Computed values

| Crystal | Symmetry | Functional | Remark | Onset of direct absorption at 1 per μm [eV] | Computed onset above band gap [eV] | Onset of direct absorption at 10 per μm [eV] | Direct absorption at 589 nm [per μm] | Efficiency of an ideal solar cell 0.5 μm thick by direct absorption [%] |
|---|---|---|---|---|---|---|---|---|
| CdAl₄S₇ | Pmn2₁, No. 31 | r²SCAN+rVV10 shifted to the HSE06 gap | - | 4.04 | 0.23 | 4.32 | 0.00 | 0.0 |
| Tl₂TcCl₆ | P3̄m1, No. 164 | r²SCAN+rVV10 shifted to the HSE06 gap | - | 3.05 | 0.23 | 3.15 | 0.00 | 3.1 |
| Na₂CePmS₄ | P2/m, No. 10 | r²SCAN shifted to the HSE06 gap | 4f levels left out | 2.92 | 0.12 | 5.36 | 0.00 | 4.7 |
| KMnCmWO₆ | P2₁, No. 4 | r²SCAN+U shifted to the HSE06 gap | - | 3.44 | 0.35 | 3.61 | 0.00 | 1.4 |
| CsLiBeCl₄ | P2₁/m, No. 11 | r²SCAN+rVV10 shifted to the HSE06 gap | - | 7.49 | 0.66 | 7.97 | 0.00 | 0.0 |
| ussingite (Na₂AlSi₃O₈(OH)) | - | r²SCAN shifted to the HSE06 gap | - | 7.10 | 0.58 | 8.21 | 0.00 | 0.0 |
| GaC₄N₂H₄Cl₃ | C2/c, No. 15 | r²SCAN+rVV10 shifted to the HSE06 gap | - | 4.54 | 0.03 | 4.70 | 0.00 | 0.0 |
| RbPbSbBr₆ | P312, No. 149 | r²SCAN shifted to the HSE06 gap+SOC | - | 3.13 | 0.08 | 3.41 | 0.00 | 3.4 |
| C₁₅H₂₂O₂ | C2, No. 5 | r²SCAN+rVV10 shifted to the HSE06 gap | - | 4.58 | 0.10 | 5.00 | 0.00 | 0.0 |
| MgMn₂(PO₄)₂F₂ | P1, No. 1 | r²SCAN+U shifted to the HSE06 gap | - | 3.26 | 0.19 | 3.78 | 0.00 | 2.6 |
| AcTiO₃Cl | C2/m, No. 12 | r²SCAN shifted to the HSE06 gap | - | 5.05 | 0.14 | 5.07 | 0.00 | 0.0 |
| Rb₂LiRhH₆ | P3̄m1, No. 164 | r²SCAN shifted to the HSE06 gap | - | 4.83 | 0.15 | 5.43 | 0.00 | 0.0 |
| KTl3Mo2O8 | P-3m1 | r²SCAN shifted to the HSE06 gap | - | 4.59 | 0.23 | 4.99 | 0.00 | 0.0 |
| K₂NiS₂ | Immm, No. 71 | r²SCAN shifted to the HSE06 gap | - | 3.49 | 0.90 | 3.90 | 0.00 | 1.4 |
| C₆H₇NO₂ | P1̄, No. 2 | r²SCAN+rVV10 shifted to the HSE06 gap | - | 5.34 | 0.30 | 5.50 | 0.00 | 0.0 |
| Li₄Ge₅O₁₂ | P1̄, No. 2 | r²SCAN shifted to the HSE06 gap | - | 5.30 | 0.22 | 6.33 | 0.00 | 0.0 |
| Ag₂ZnPdF₆ | P2₁/c, No. 14 | r²SCAN shifted to the HSE06 gap | - | 3.32 | 0.05 | 3.40 | 0.00 | 2.1 |
| K₅EuMo₄O₁₆ | P2/m, No. 10 | r²SCAN shifted to the HSE06 gap | - | 3.39 | 0.23 | 6.98 | 0.00 | 2.0 |
| NaPaNp₂O₈ | C2, No. 5 | r²SCAN shifted to the HSE06 gap | - | 3.32 | 0.13 | 4.77 | 0.00 | 1.8 |
| CaPdCl₆ | P3̄1c, No. 163 | r²SCAN+rVV10 shifted to the HSE06 gap | - | 2.91 | 0.13 | 3.01 | 0.00 | 5.5 |
| LuHCl₂ | P6₃/mmc, No. 194 | r²SCAN+rVV10 shifted to the HSE06 gap | - | 5.56 | 0.16 | 5.70 | 0.00 | 0.0 |
| Ti(NO₃)₄ | P2₁/c, No. 14 | r²SCAN+rVV10 shifted to the HSE06 gap | - | 4.72 | 0.03 | 5.28 | 0.00 | 0.0 |
| RbNiAsBr₆ | P312, No. 149 | r²SCAN+U+rVV10 shifted to the HSE06 gap | - | 3.89 | 0.57 | 4.05 | 0.00 | 0.5 |
| TlSbH2Cl8 | P-1 | r²SCAN+rVV10 shifted to the HSE06 gap | - | 3.24 | 0.06 | 3.74 | 0.00 | 2.5 |
| ScGeF₇ | P2₁/m, No. 11 | r²SCAN shifted to the HSE06 gap | - | 8.28 | 0.39 | 8.72 | 0.00 | 0.0 |
| KYHP₃O₁₀ | P1̄, No. 2 | r²SCAN shifted to the HSE06 gap | - | 8.16 | 0.69 | 8.67 | 0.00 | 0.0 |
| Ca₂PbHgCl₈ | P2/m, No. 10 | r²SCAN+rVV10 shifted to the HSE06 gap | - | 4.10 | 0.37 | 4.20 | 0.00 | 0.0 |
| Fr₃KF₄ | Cmmm, No. 65 | r²SCAN shifted to the HSE06 gap | - | 6.61 | 0.46 | 7.81 | 0.00 | 0.0 |
| RbScCr2O8 | Pnma | r²SCAN shifted to the HSE06 gap | - | 4.12 | 0.12 | 4.29 | 0.00 | 0.0 |
| Sm(OH)2F | P21/m | r²SCAN shifted to the HSE06 gap | 4f levels left out | 6.42 | 0.05 | 8.41 | 0.00 | 0.0 |
| C12H10BiBr3N2 | P-1 | r²SCAN+rVV10 shifted to the HSE06 gap | - | 3.08 | 0.12 | 3.25 | 0.00 | 3.5 |
| CdGaBO₄ | I4̄, No. 82 | r²SCAN shifted to the HSE06 gap | - | 4.67 | 0.39 | 5.52 | 0.00 | 0.0 |